With r²SCAN+rVV10, we obtain for GaAlPBi in #31 a DOS near E<sub>F</sub> (about ±0.2 eV) of 0.040 states/eV per atom. With PBEsol, we obtain for Cu<sub>4</sub>Sc<sub>3</sub> in #139 a DOS near E<sub>F</sub> (about ±0.2 eV) of 0.730 states/eV per atom, a near-E<sub>F</sub> spin polarization of 35.33 %, a G<sub>Hill</sub> of 39.62 GPa, an E<sub>Hill</sub> of 104.0 GPa, a C<sub>11</sub> of 126.0 GPa and a C<sub>12</sub> of 86.61 GPa. With MS2, we obtain for CoInS<sub>2</sub> in #194 a DOS near E<sub>F</sub> (about ±0.2 eV) of 0.279 states/eV per atom. Calculations on Zn8AlGa in C2/m with PBEsol yield a DOS near E<sub>F</sub> (about ±0.2 eV) of 0.291 states/eV per atom. With PBEsol, we obtain for Au<sub>4</sub>Co<sub>4</sub>W in #8 a DOS near E<sub>F</sub> (about ±0.2 eV) of 0.964 states/eV per atom, a near-E<sub>F</sub> spin polarization of -42.06 % and a largest local spin magnetic moment μ<sub>spin</sub> of 1.636 μB. Calculations on Ti<sub>2</sub>YGe<sub>4</sub> in #71 (with the lattice vectors of YSc<sub>2</sub>Ge<sub>4</sub>) with LDA yield a DOS near E<sub>F</sub> (about ±0.2 eV) of 0.657 states/eV per atom. With PBEsol, we obtain for IrTi<sub>5</sub> in #12 a DOS near E<sub>F</sub> (about ±0.2 eV) of 1.426 states/eV per atom. Calculations on Ni<sub>5</sub>Pt<sub>2</sub>Co in #139 with MS0 yield a DOS near E<sub>F</sub> (about ±0.2 eV) of 0.842 states/eV per atom, a near-E<sub>F</sub> spin polarization of -51.53 % and a largest local spin magnetic moment μ<sub>spin</sub> of 2.056 μB. With r²SCAN, we obtain for PtCo<sub>2</sub>IrSi<sub>4</sub> in #47 a DOS near E<sub>F</sub> (about ±0.2 eV) of 0.362 states/eV per atom, a near-E<sub>F</sub> spin polarization of 7.04 % and a largest local spin magnetic moment μ<sub>spin</sub> of 0.832 μB. With LDA, we obtain for Y<sub>3</sub>SiN in #221 (with the lattice vectors of Y<sub>3</sub>GeN) a DOS near E<sub>F</sub> (about ±0.2 eV) of 0.555 states/eV per atom. With BEEF-vdW, we obtain for Sc3Cd2In in P4/mmm a DOS near E<sub>F</sub> (about ±0.2 eV) of 1.055 states/eV per atom. Calculations on Al<sub>4</sub>Ni<sub>3</sub>Rh in #123 with LDA yield a DOS near E<sub>F</sub> (about ±0.2 eV) of 0.506 states/eV per atom. With r²SCAN, we obtain for Sn<sub>4</sub>Au<sub>3</sub>CuLa<sub>2</sub> in #115 a DOS near E<sub>F</sub> (about ±0.2 eV) of 0.366 states/eV per atom. With AM05, we obtain for MoTiN<sub>2</sub> in #123 a DOS near E<sub>F</sub> (about ±0.2 eV) of 0.567 states/eV per atom and a Fermi-surface average of v<sub>F</sub> of 5.532 10⁵ m/s. Calculations on Pd<sub>5</sub>YSe in #123 (with the lattice vectors of YPd<sub>5</sub>Te) with HSE06 yield a DOS near E<sub>F</sub> (about ±0.2 eV) of 0.366 states/eV per atom. Calculations on Al3NbMo4 in P4/mmm with r²SCAN yield a DOS near E<sub>F</sub> (about ±0.2 eV) of 0.559 states/eV per atom. Calculations on NpAsS in #129 (+1.5% (001) biaxial strain, out-of-plane dimension fixed) with r²SCAN+SOC yield a DOS near E<sub>F</sub> (about ±0.2 eV) of 0.653 states/eV per atom, a largest local spin magnetic moment μ<sub>spin</sub> of 3.549 μB and a max. abs. orbital moment on a single atom of 1.432 μB. Calculations on CdSnSSe in Pmm2 (at 8 GPa) with HSE06 yield a DOS near E<sub>F</sub> (about ±0.2 eV) of 0.149 states/eV per atom. With LDA, we obtain for TaTi in #59 a DOS near E<sub>F</sub> (about ±0.2 eV) of 1.430 states/eV per atom. With HSE06, we obtain for WV<sub>2</sub>Ti in #71 ((100) plane strained biaxially by -2%) a DOS near E<sub>F</sub> (about ±0.2 eV) of 0.968 states/eV per atom, a Fermi-surface average of v<sub>F</sub> of 3.896 10⁵ m/s, an elastic strain energy of 11.18 meV per atom and an average in-plane normal stress (+ tensile, − compressive) of -6.325 GPa. Calculations on WZrS2Se2 in P3m1 with LAK yield a DOS near E<sub>F</sub> (about ±0.2 eV) of 0.290 states/eV per atom. With r²SCAN, we obtain for rocksalt CdTe ((111) plane strained biaxially by +0.75%) a DOS near E<sub>F</sub> (about ±0.2 eV) of 0.413 states/eV per atom, a Fermi-surface average of v<sub>F</sub> of 5.008 10⁵ m/s, an elastic strain energy of 0.552 meV per atom and an average in-plane normal stress (+ tensile, − compressive) of 0.586 GPa. With PBEsol, we obtain for Mn<sub>3</sub>Ge in #139 a DOS near E<sub>F</sub> (about ±0.2 eV) of 0.626 states/eV per atom, a Fermi-surface average of v<sub>F</sub> of 2.731 10⁵ m/s, a near-E<sub>F</sub> spin polarization of -53.94 % and a largest local spin magnetic moment μ<sub>spin</sub> of 2.635 μB. In experiments on it, the ordered moment is 3.3 μB (D0_22, for Mn, 298 K, composition Mn3.4Ge, site I, alternative solution). With GAM, we obtain for Ti4TaCrC4 in P3m1 a DOS near E<sub>F</sub> (about ±0.2 eV) of 0.518 states/eV per atom and a near-E<sub>F</sub> spin polarization of -14.82 %.